First-principles data

## Ba2CoGe2O7 (P-421m)
r2SCAN+U results
theoretical density: 5.00 g/cm³
decomposition energy (negative if stable): -21 meV/atom

## InSb₂Te (No. 123)
LDA results
theoretical density: 7.17 g/cm³
decomposition energy (negative if stable): 34 meV/atom
electronic density of states at the Fermi level N(EF): 0.50 per eV per atom